Calculated properties

We ran r2SCAN+rVV10 on triclinic C14H12O4 (No. 2) and found that its electrons per atom (filled shells, C 2p) is 2.7, its band centre from the valence band top (filled shells, C 2p) is -4.94 eV, its electrons per atom (filled shells, H 1s) is 0.6, its band centre from the valence band top (filled shells, H 1s) is -6.16 eV, its electrons per atom (filled shells, O 2p) is 4.6 and its band centre from the valence band top (filled shells, O 2p) is -4.88 eV.

We ran r²SCAN on monoclinic strontium yttrium rhodium oxide SrY2RhO6 (No. 14) and found that its mean Bader charge (Sr) is 1.57 e, its mean Bader charge (Y) is 2.22 e, its mean Bader charge (Rh) is 1.63 e and its mean Bader charge (O) is -1.27 e.

We ran r²SCAN on LaNiPt2Al4 (R-3m) (remark: metallic, and in good metals electrons carry most of the heat) and found that its bulk over shear modulus is 2.66, its longitudinal sound speed is 4.50 km/s, its transverse sound speed is 2.25 km/s, its mean sound speed is 2.53 km/s, its Debye temperature is 290 K and its minimum lattice thermal conductivity is 0.74 W/(m K).

We ran r²SCAN on hexagonal Ti-Pt-Bi compound Ti6PtBi2 (No. 189) and found that its net moment is 0.00 μB/atom.